Ca3Hf3MoN8 (R-3m) was studied in r2SCAN meta-GGA, where its shear modulus equals 126 GPa, its Young's modulus equals 304 GPa, its Poisson ratio equals 0.20, its density equals 7.20 g/cm³, its hydrostatic bulk modulus equals 169 GPa and its universal anisotropy index equals 0.24.